Calculations on gaseous O2CH (name: the neutral radical of the formato ligand) with ωB97M-V//ωB97X-D3(BJ) (remark: spin-contaminated) yield an energy change of the cation on relaxation from the neutral geometry (with rearrangement) of -4.56 eV.
Calculations on gaseous AlMe2(nPr) (name: dimethyl(propyl)aluminium) with ωB97M-V//ωB97X-D3(BJ) yield an E(cation, optimized) − E(cation, neutral geometry) of -0.91 eV.
With ωB97M-V//ωB97X-D3(BJ), we obtain for gaseous CaBr2 (name: calcium dibromide) an E(cation, optimized) − E(cation, neutral geometry) of -1.11 eV and a ΔE for anion relaxation from the neutral equilibrium structure of -0.19 eV.
With ωB97M-V//ωB97X-D3(BJ), we obtain for gaseous RhH(PF3)3 (name: hydridotris(trifluorophosphine)rhodium) an E(cation, optimized) − E(cation, neutral geometry) of -0.56 eV and a ΔE for anion relaxation from the neutral equilibrium structure of -0.88 eV.
Calculations on gaseous SbOBr (name: bromooxoantimony) with ωB97M-V//ωB97X-D3(BJ) yield an E(cation, optimized) − E(cation, neutral geometry) of -0.32 eV and a ΔE for anion relaxation from the neutral equilibrium structure of -0.22 eV.
Calculations on gaseous InH(NH2) (name: amidohydridoindium) with ωB97M-V//ωB97X-D3(BJ) (remark: a structure keeps a stray imaginary mode) yield an E(cation, optimized) − E(cation, neutral geometry) of -1.18 eV and a ΔE for anion relaxation from the neutral equilibrium structure of -0.43 eV.
Calculations on gaseous Rh(cod) (name: (1,5-cyclooctadiene)rhodium) with ωB97M-V//ωB97X-D3(BJ) yield an E(cation, optimized) − E(cation, neutral geometry) of -0.12 eV.
With ωB97M-V//ωB97X-D3(BJ), we obtain for gaseous RhF(OH) (name: fluoro(hydroxo)rhodium) an E(cation, optimized) − E(cation, neutral geometry) of -0.25 eV and a ΔE for anion relaxation from the neutral equilibrium structure of -0.16 eV.